First-principles data

formula  symmetry  functional  volume per atom [Å3/atom]
Cr6FeNi5  #71  DFT-PBEsol  11.3